First-principles data

* c-Si, v_Si–N_Si pair, in its lowest form at each charge: HSE06 (remark: the spin is unsure; it may have changed its form) charge transition level ε(0/-1) relative to the VBM at -2% biaxial strain in the (001) plane, most favorable defect orientation 0.596 eV, ε(0/-1) − E_VBM for the lowest-energy orientation under [110] uniaxial stress at -1% strain 0.694 eV